| Compound | Case | Functional | Remark | Ga 1s XPS binding energy shift (initial-state approximation) referenced to the mean of all Ga sites in the defect-free film [eV] | Initial-state Ga 1s core-level shift (CLS) from the same atom's binding energy in the pristine structure [eV] |
|---|---|---|---|---|---|
| amorphous Ga-Zn oxide (Ga:Zn = 5:1) | Ga atom (bonded to 4 O; 3.41 Å from the defect) at an O vacancy with one H 2.2 Å away (charge -1; as H on metal; the missing O was bonded to 2 Ga and 1 Zn; the metals nearest to the vacant site are Ga at 1.6 Å, Ga at 1.7 Å, Zn at 2.4 Å, Ga at 3.0 Å and Ga at 3.1 Å) | r2SCAN | not checked against measurements; a learned potential made the glass; metals trap two of the electrons; without the cell's charged background, about 0.2 eV higher per unit of positive charge; with the core hole its sign may differ | 0.09 | 0.07 |
| amorphous In-Ga-O with In:Ga = 1:5 | Ga atom (bonded to 4 O; 3.35 Å from the defect) at an O vacancy holding one H (charge -1; as H on metal; the missing O was bonded to 1 In and 2 Ga; nearest metals Ga at 1.4 Å, Ga at 1.6 Å, In at 2.4 Å, Ga at 2.8 Å and Ga at 3.4 Å) | r2SCAN | not checked against measurements; a learned potential made the glass; metals trap two of the electrons, and in HSE06 such forms are almost never as stable as charge +1; without the cell's charged background, about 0.2 eV higher per unit of positive charge; with the core hole its sign may differ | -0.69 | 0.00 |
| amorphous Ga-Zn-O with Ga:Zn = 2:1 | Ga atom (bonded to 4 O; 2.44 Å from the defect) at an O vacancy holding two H (charge +2; as one H on metal and a hydroxyl; the missing O was bonded to 2 Ga and 1 Zn; nearest metals Ga at 1.8 Å, Ga at 1.9 Å, Zn at 3.2 Å, Ga at 3.4 Å and Ga at 3.5 Å) | r2SCAN | not checked against measurements; a learned potential made the glass; without the cell's charged background, about 0.2 eV higher per unit of positive charge; with the core hole its sign may differ | 0.37 | 0.48 |
| amorphous 1:3:2 indium-gallium-zinc oxide | Ga atom (bonded to 4 O; 3.77 Å from the defect) at interstitial H (charge +1; as a hydroxyl; nearest metals Zn at 2.3 Å, In at 2.6 Å, Ga at 2.8 Å, Zn at 2.9 Å and Ga at 2.9 Å) | r2SCAN | not checked against measurements; a learned potential made the glass; includes a lasting rearrangement of the glass; without the cell's charged background, about 0.2 eV higher per unit of positive charge; with the core hole its sign may differ | -0.13 | -0.26 |